{"formula": "bcc W Σ3 (111)[1-10] symmetric tilt grain boundary containing S solute", "case": "one solute atom per 0.70 nm²", "xc": "DFT-PBEsol", "remark": "the same calculation in r2SCAN missed its lab check", "segregation energy at the preferred site with respect to the substitutional position in bulk W (negative = exothermic) [eV]": -2.77}